First-principles data

compound  symmetry  system  functional  E_f [eV]
Ni2RuW  P4/mmm, No. 123  neutral tungsten vacancy defect (v_{W}), 32-atom supercell, elemental reference states  PET-OMat-S (machine-learned potential)  1.49